DFT results

[DFT (r2SCAN)] ordered GaSe₀.₅S₀.₅ (space group P6₃mc), (0001) in-plane biaxial strain of -0.75%: direction-averaged hole mass mh (harmonic mean) = 0.374 m₀
[DFT (LDA)] ordered Sn₀.₂Si₀.₈C (space group R3m): direction-averaged hole mass mh (harmonic mean) = 0.610 m₀
[DFT (PBE)] SiCO₄ (space group P2₁): direction-averaged hole mass mh (harmonic mean) = 2.570 m₀
[DFT (LDA)] ordered Ga₀.₇₅Al₀.₂₅N (space group P3m1), (0001) in-plane biaxial strain of +0.5%: direction-averaged hole mass mh (harmonic mean) = 0.605 m₀, energy difference ΔE with respect to the unstrained lattice = 0.720 meV per atom, direction-averaged in-plane stress σip (positive for tension) = 2.269 GPa
[r2SCAN+SOC] BaCaTi₂O₆ (space group Fm-3m), (111) in-plane biaxial strain of -0.75% (remark: doubtful: the result may have an error that comes from the set-up or the analysis): direction-averaged hole mass mh (harmonic mean) = 1.185 m₀
[DFT (r2SCAN)] sulvanite (Cu₃VS₄): direction-averaged hole mass mh (harmonic mean) = 0.716 m₀
[DFT (PBE)] Al4AsSb3 (space group Amm2): direction-averaged hole mass mh (harmonic mean) = 0.195 m₀
[GLLB-SC] Mg3Cd5Te8 (space group Amm2), Amm2 order with 54% unlike pairs: direction-averaged hole mass mh (harmonic mean) = 0.318 m₀
[DFT (PBE)] SnSi3O8 (space group C2), +2% biaxial strain in the (001) plane: direction-averaged hole mass mh (harmonic mean) = 2.721 m₀, energy difference ΔE with respect to the unstrained lattice = 0.558 meV per atom, direction-averaged in-plane stress σip (positive for tension) = 0.576 GPa
[DFT (r2SCAN)] ordered Sc₀.₅Al₀.₅N (space group P4/mmm), (100) in-plane biaxial strain of -1.5%: direction-averaged hole mass mh (harmonic mean) = 0.321 m₀, energy difference ΔE with respect to the unstrained lattice = 8.243 meV per atom, direction-averaged in-plane stress σip (positive for tension) = -8.767 GPa
[DFT (PBE)] Sn2GeSiO8 (space group Pm), +1% biaxial strain in the (001) plane: direction-averaged hole mass mh (harmonic mean) = 1.582 m₀, energy difference ΔE with respect to the unstrained lattice = 1.778 meV per atom, direction-averaged in-plane stress σip (positive for tension) = 2.916 GPa
[DFT (PBEsol)] 10H-SiC (space group P3m1), -2% uniaxial strain along [0001]: direction-averaged hole mass mh (harmonic mean) = 0.524 m₀, energy difference ΔE with respect to the unstrained lattice = 7.210 meV per atom, uniaxial normal stress (compression negative) = -11.03 GPa; vs measured: unstrained SiC (phase not stated): hole mass 1 m_e
[WC] Pb₂SbBr (space group P3m1): direction-averaged hole mass mh (harmonic mean) = 0.879 m₀
[PBE+D3(BJ)] Cu₂O (space group Pn-3m), +1.5% shear deformation between [001] and [110]: direction-averaged hole mass mh (harmonic mean) = 0.427 m₀; vs measured: unstrained Cu2O (Pn-3m): hole mass 0.56 m_e
[DFT (PBE)] ordered Ge₀.₂₅Si₀.₇₅O₂ (space group C2/m): direction-averaged hole mass mh (harmonic mean) = 1.281 m₀
[DFT (PBE)] PbCdF4 (space group P4/mmm), +3% uniaxial strain along [110], other dimensions held: direction-averaged hole mass mh (harmonic mean) = 2.442 m₀, energy difference ΔE with respect to the unstrained lattice = 4.413 meV per atom, uniaxial normal stress (compression negative) = 3.527 GPa